First-principles data

compound	system	functional	remark	solute segregation energy with respect to the most stable solute site in bulk Mo (negative for attraction) [eV]
interstitial O solute at the 48.9° asymmetric Σ51 GB, (1 -4 0)/(-10 -2 7), in bcc Mo	site no. 2 of 121 in order of increasing energy from a machine-learning potential, 0.81 solutes per nm²	PBEsol	not checked against measurements	-2.70